Substitutional Nb on the Hf site next to substitutional Sr on the Hf site in monoclinic HfO2 (charge 0, spin 1/2, about C1 symmetry, nucleus: Nb with 7 O at 1.83 to 2.27 Å, part of the defect, 3.87 Å from the atom with the most spin) was studied in DD-PBE0 on HSE06 geometries (remark: this charge is never the stable one), where its net spin on the atom (in its Voronoi cell) equals 0.000 electrons.